DFT results

| formula | case | method | remark | log10 of the rate constant of crossing the barrier in s⁻¹ (from the adsorbed state, 100 °C) | log10 of the rate constant of crossing the barrier in s⁻¹ (from the adsorbed state, 200 °C) | log10 of the rate constant of crossing the barrier in s⁻¹ (from the adsorbed state, 300 °C) | log10 of the rate constant of crossing the barrier in s⁻¹ (from the adsorbed state, 400 °C) |
|---|---|---|---|---|---|---|---|
| SiO2(101) (α-cristobalite, 4.9 single silanols/nm²) | reaction Y-O-H* + LaCp3 → Y-O-La(C5H5)2* + CpH (next cycle's ligand exchange; following O-H* + YCp3 → O-Y(C5H5)2* + CpH and then O-Y(C5H5)2* + H2O → O-Y(C5H5)(OH)* + CpH and then O-Y(C5H5)(OH)* + H2O → O-Y(OH)2* + CpH; the grafted Y is bonded to three O and one OH of the surface), lateral cell size 1.63 nm² | transition-state theory on HSE06-D3(BJ)//r2SCAN+rVV10 | r2SCAN+rVV10 missed its lab check on barriers; a surface group had already gained or lost an atom, unlike in the equation; the products lie above the transition state; the starting fragment isn't quite the equation's | -3.2 | 0.0 | 2.2 | 3.7 |